Simulation summary

r2SCAN gives TaNbW (Fmm2) a cell volume per atom of 17.2 A^3/atom.
r2SCAN gives Hf7RuO16 (No. 1) a cell volume per atom of 11.1 A^3/atom.
HSE06 gives KNaSrNb6Cl18 (No. 146) a cell volume per atom of 24.8 A^3/atom.
HSE06+D3 gives Pb9TiO11 (No. 75) a cell volume per atom of 17.6 A^3/atom.
r2SCAN gives Hf2SnC MAX phase (No. 194) a cell volume per atom of 17.3 A^3/atom.
r2SCAN predicts that Sr2Y2O5 (No. 63) has a cell volume per atom of 15.5 A^3/atom.
HSEsol gives SrHgS2 (No. 12) a cell volume per atom of 29.9 A^3/atom.
r2SCAN gives BaRhAgH6 (No. 216) a cell volume per atom of 12.1 A^3/atom.